{"formula": "GdTlTe2", "sg": "R-3m", "xc": "r2SCAN", "largest local magnetic moment (spin contribution) [Bohr magnetons]": 6.784}
{"formula": "HfS2Cl2", "case": "I substituting for Cl in a sheet, 1 in 12", "xc": "HSE06", "ionization potential [eV]": 6.71}
{"formula": "WAl12", "sg": "Im-3", "case": "Li substituting for Al, 1 in 48", "xc": "r2SCAN", "substitutional energy [eV]": 0.52}
{"formula": "titanium vanadium nitride TiV3N4", "sg": "Pm-3m, cubic", "xc": "PBEsol+SOC", "remark": "doubtful: it includes the strain energy of another functional's geometry", "alloy formation enthalpy from the Fm-3m parent compounds TiN and VN [meV per atom]": 3.913}
{"formula": "Ga2AlBAs4", "sg": "Cm", "case": "(010) surface, 9.6 Å film", "xc": "r2SCAN+rVV10", "surface energy σ [J/m²]": 0.82}
{"formula": "CaMgCu intermetallic", "sg": "Pbcm, orthorhombic", "case": "Ar_i×, relative to the pure elements, supercell of 24 atoms", "xc": "r2SCAN+D3(BJ)-ATM", "E_f [eV]": 3.25}
{"formula": "magnesium zinc gallium oxide MgZnGa4O8", "sg": "C2/m, monoclinic", "case": "Mg_Ga× (4-fold site), relative to the pure elements, supercell of 28 atoms", "xc": "HSE06", "remark": "doubtful: it includes the strain energy of another functional's geometry", "E_f [eV]": 0.87}
{"formula": "strontium gallium phosphide Sr3Ga2P4", "sg": "C2/c, monoclinic", "case": "Hg_Ga, substituted fraction x = 1/8", "xc": "optB88-vdW", "remark": "doubtful: it includes the strain energy of another functional's geometry", "substitutional energy [eV]": 1.71}
{"formula": "titanium cobalt silicide TiCoSi", "sg": "P21/m, monoclinic", "case": "(010) surface plane, 5.5 Å slab", "xc": "HSE06", "remark": "doubtful: it includes the strain energy of another functional's geometry", "surface energy σ [J/m²]": 2.90}
{"formula": "PtPdNi2 intermetallic", "sg": "P4/mmm, tetragonal", "xc": "PBEsol+DMFT", "highest long-lived on-site d-electron moment in the paramagnetic (PM) phase [Bohr magnetons]": 0.402, "maximum equal-time d-shell moment [Bohr magnetons]": 1.062}
{"formula": "C2 P2 Ti3 V1", "sg": "P3m1, trigonal", "xc": "PET-MAD-S 1.6 (machine-learned potential)", "lowest q = 0 optical phonon frequency ν_opt (minus sign if imaginary) [cm^-1]": 162.4}
{"formula": "Ir8Ni intermetallic", "sg": "I4/mmm, tetragonal", "case": "(100) surface plane, 8.1 Å slab", "xc": "LDA (VWN)", "calculated energy band gap [eV]": 0.00}
{"formula": "Rh8InGaAl6 intermetallic", "sg": "I4/mmm, tetragonal", "xc": "PET-MAD-S 1.6 (machine-learned potential)", "bulk elastic modulus [GPa]": 177}
{"formula": "Li3AgGa2Al3 intermetallic", "sg": "P-62m, hexagonal", "xc": "r2SCAN+rVV10", "calculated energy band gap [eV]": 0.00}
{"formula": "CuInSn2 intermetallic", "sg": "P4/mmm, tetragonal", "case": "(110) surface plane, 11.3 Å slab", "xc": "r2SCAN+SOC", "density of electronic states g(E) within roughly 0.2 eV on either side of the Fermi level [states/eV per atom]": 0.444}
{"formula": "scandium(III) telluride (Sc2Te3)", "sg": "Fddd, orthorhombic", "case": "(001) surface plane, 6.1 Å slab", "xc": "LDA", "remark": "doubtful: it includes the strain energy of another functional's geometry", "surface energy σ [J/m²]": 0.52}
{"formula": "TiRh3 intermetallic", "sg": "Pm-3m, cubic", "xc": "r2SCAN", "density of electronic states g(E) within roughly 0.4 eV on either side of the Fermi level [states/eV per atom]": 0.841}
{"formula": "Zr3Sn", "case": "(001) film, about 10 Å thick, with Al for the outermost Sn", "xc": "HSE06", "density of electronic states g(E) within roughly 0.2 eV on either side of the Fermi level [states/eV per atom]": 0.870}
{"formula": "Lu2MnSe4", "sg": "I41/amd", "case": "Ti substituting for Lu, 1 in 8", "xc": "PBEsol", "remark": "doubtful", "unit cell dimension a [Å]": 7.908, "c-axis lattice parameter [Å]": 11.15, "⟨dNN⟩ (dopant site, 6-fold coordination) [Å]": 2.623, "relative change in volume per atom [%]": -2.215}
{"formula": "Cu2CaSiTe4", "sg": "Fmm2", "xc": "r2SCAN", "remark": "doubtful", "directionally averaged hole effective mass (harmonic mean) [mₑ]": 0.519}
{"formula": "scandium(III) sulfide (Sc2S3)", "sg": "C2/c, monoclinic", "case": "V_Sc× (site 1 of 2), 30-atom host supercell, Sc-rich regime", "xc": "HSE06", "remark": "doubtful: it includes the strain energy of another functional's geometry", "E_f [eV]": 9.68}
{"formula": "barium copper oxide Ba2Cu3O5", "sg": "C2/m, monoclinic", "case": "Li_Cu (4-fold site), substituted fraction x = 1/15", "xc": "r2SCAN+rVV10", "remark": "doubtful: it includes the strain energy of another functional's geometry", "substitutional energy [eV]": -1.18}
{"formula": "copper indium antimonide CuIn6Sb2", "sg": "P-62m, hexagonal", "xc": "BEEF-vdW", "density of electronic states g(E) within roughly 0.2 eV on either side of the Fermi level [states/eV per atom]": 0.476}
{"formula": "sodium peroxide (NaO)", "sg": "P63/mmc, hexagonal", "case": "(11-20) surface plane, 3.7 Å slab", "xc": "r2SCAN+D4", "surface energy σ [J/m²]": 0.72}